Q: What does r²SCAN give for Zn3B7O13Cl (R3c)?
A: The electron DOS effective mass is 0.59 mₑ, the conduction band effective density of states Nc at 300 K is 1.1e+19 cm⁻³, the energy separation between the two lowest conduction bands is 0.76 eV, the valence-band hole effective mass is 6.0 mₑ, the mdh* is 8.7 mₑ and the effective density of states in the valence band at 300 K is 6.5e+20 cm⁻³.

Task: estimate the r2SCAN+rVV10 result for C4H6O3 (P2_1/c, #14).
Answer: electron DOS effective mass 3.0 mₑ, conduction band effective density of states Nc at 300 K 1.3e+20 cm⁻³, energy separation between the two lowest conduction bands 0.19 eV, valence-band hole effective mass 9.1 mₑ, mdh* 11 mₑ and effective density of states in the valence band at 300 K 9.2e+20 cm⁻³

Q: What does r2SCAN+rVV10 give for K3Pr2SmSe6 (C2/m, #12)?
A: The electron DOS effective mass is 1.3 mₑ, the conduction band effective density of states Nc at 300 K is 3.9e+19 cm⁻³, the energy separation between the two lowest conduction bands is 0.36 eV, the valence-band hole effective mass is 0.75 mₑ, the mdh* is 1.4 mₑ and the effective density of states in the valence band at 300 K is 4.1e+19 cm⁻³.

Task: estimate the r2SCAN+rVV10 result for NaCaScCl6 (P-31c, #163).
Answer: electron DOS effective mass 20 mₑ, conduction band effective density of states Nc at 300 K 2.3e+21 cm⁻³, energy separation between the two lowest conduction bands 0.00 eV, valence-band hole effective mass 2.7 mₑ, mdh* 4.2 mₑ and effective density of states in the valence band at 300 K 2.2e+20 cm⁻³

Task: estimate the r²SCAN result for Cs2GeW3O12 (C2, #5).
Answer: electron DOS effective mass 7.1 mₑ, conduction band effective density of states Nc at 300 K 4.7e+20 cm⁻³, energy separation between the two lowest conduction bands 0.48 eV, valence-band hole effective mass 2.5 mₑ, mdh* 3.4 mₑ and effective density of states in the valence band at 300 K 1.6e+20 cm⁻³

Task: estimate the r2SCAN+rVV10 result for Rb2CoPt2Se4 (C2/m).
Answer: electron DOS effective mass 3.2 mₑ, conduction band effective density of states Nc at 300 K 1.4e+20 cm⁻³, spacing of the two lowest conduction bands in the spin channel of the CBM 0.17 eV, valence-band hole effective mass 12 mₑ, mdh* 10 mₑ and effective density of states in the valence band at 300 K 8.4e+20 cm⁻³

Q: What does r²SCAN give for K2U3O8(IO3)4 (P-1, #2)?
A: The electron DOS effective mass is 22 mₑ, the conduction band effective density of states Nc at 300 K is 2.5e+21 cm⁻³, the energy separation between the two lowest conduction bands is 0.00 eV, the valence-band hole effective mass is 26 mₑ, the mdh* is 13 mₑ and the effective density of states in the valence band at 300 K is 1.1e+21 cm⁻³.

Task: estimate the r2SCAN+U result for Ni3OF5 (P21).
Answer: electron DOS effective mass 19 mₑ, conduction band effective density of states Nc at 300 K 2.1e+21 cm⁻³, spacing of the two lowest conduction bands in the spin channel of the CBM 2.59 eV, valence-band hole effective mass 2.4 mₑ, mdh* 4.3 mₑ and effective density of states in the valence band at 300 K 2.2e+20 cm⁻³

Task: estimate the r2SCAN+U result for CaNi2TeO6 (R3, #146).
Answer: electron DOS effective mass 0.39 mₑ, conduction band effective density of states Nc at 300 K 6e+18 cm⁻³, spacing of the two lowest conduction bands in the spin channel of the CBM 0.94 eV, separation between the spin-up and spin-down conduction band minima 0.02 eV, valence-band hole effective mass 13 mₑ and mdh* 17 mₑ

Task: estimate the r²SCAN result for SrAgPuS3 (Cmcm, #63).
Answer: electron DOS effective mass 11 mₑ, conduction band effective density of states Nc at 300 K 8.7e+20 cm⁻³, spacing of the two lowest conduction bands in the spin channel of the CBM 0.00 eV, separation between the spin-up and spin-down conduction band minima 1.04 eV, valence-band hole effective mass 0.91 mₑ and mdh* 0.76 mₑ

Task: estimate the r²SCAN result for LiSrTa2O6(OH) (Ama2).
Answer: electron DOS effective mass 1.3 mₑ, conduction band effective density of states Nc at 300 K 3.5e+19 cm⁻³, energy separation between the two lowest conduction bands 0.27 eV, valence-band hole effective mass 2.0 mₑ, mdh* 4.1 mₑ and effective density of states in the valence band at 300 K 2.1e+20 cm⁻³

Task: estimate the r2SCAN+U result for CoCO3 (Pnma, #62).
Answer: electron DOS effective mass 20 mₑ, conduction band effective density of states Nc at 300 K 2.2e+21 cm⁻³, spacing of the two lowest conduction bands in the spin channel of the CBM 0.00 eV, valence-band hole effective mass 6.9 mₑ, mdh* 7.4 mₑ and effective density of states in the valence band at 300 K 5e+20 cm⁻³